- Pd23RhSb12Te12 (space group R3, no. 146), along: 0 0 1: r2SCAN meta-GGA ideal tensile strength 7.5 GPa, strain at ultimate tensile strength (UTS) 14 %